| compound | symmetry | functional | result |
|---|---|---|---|
| BiCo₃La₃ | P2₁/m | r²SCAN | first-neighbor distance r(Co–Co) 2.24 angstrom; minimum lanthanum–cobalt bond distance d_min 2.78 angstrom; minimum lanthanum–bismuth bond distance d_min 3.44 angstrom |
| Co₁₁TiZr | Imm2 | r²SCAN | first-neighbor distance r(Co–Co) 2.29 angstrom; minimum titanium–cobalt bond distance d_min 2.38 angstrom; minimum zirconium–cobalt bond distance d_min 2.79 angstrom |